- Cd$_{3}$ZnSe$_{3}$Te [Cm]: r2SCAN+rVV10 calculated bandgap energy 0.86 eV
- Heusler MnCo$_{2}$Sn: r2SCAN-L calculated bandgap energy 0.00 eV
- CoNi2Sn4 [C2/m], (110) surface, 11.3 Å film: PBEsol calculated bandgap energy 0.00 eV
- NbIr$_{4}$Al$_{5}$ [P4/mmm]: HSE06 calculated bandgap energy 0.00 eV
- K$_{2}$SiAs$_{2}$ [Ibam]: PBEsol calculated bandgap energy 0.97 eV
- CsVSe$_{2}$ [C2/c]: r²SCAN calculated bandgap energy 0.23 eV
- W$_{3}$Mo$_{3}$Al$_{2}$ [R32]: HSE06 calculated bandgap energy 0.00 eV
- YSc4 [I4/m], (110) surface, 10.4 Å film: HSE06 calculated bandgap energy 0.00 eV
- Al$_{4}$Se$_{5}$S [Cm]: HSE06 calculated bandgap energy 2.88 eV
- MgIrRhAl [F$\bar{4}$3m]: r2SCAN+SOC calculated bandgap energy 0.00 eV
- gallium vanadate (110) [Cmcm], 4.6 Å film: HSE06 calculated bandgap energy 4.03 eV
- Ti$_{4}$Nb$_{4}$Ir (110) [I4/mmm], 13.6 Å film: HSE06 calculated bandgap energy 0.00 eV